1. NiCu6Zn (P4/mmm), neutral Ni-on-Zn antisite, 32-atom cell: PBEsol density of states within about 0.4 eV of the Fermi level 0.384 states/eV per atom